First-principles data

Formula; System; Theory; Remark; Vertical level above valence band of amorphous InGaZn4O7 (charge 0 to +1) [eV]; Relaxation energy after the vertical transition (charge 0 to +1) [eV]; Mass-weighted displacement ΔQ between the charge states (+1/0) [amu^½ Å]
missing O atom near the interface of amorphous HfO2 with amorphous InGaZn4O7; d = 5.4 Å from interface 1 into a-HfO2, local coordination 3 × Hf; HSE06; "one site in one model; one charge is only metastable; this method missed its lab check; includes rebonding"; 2.52; 1.00; 5.6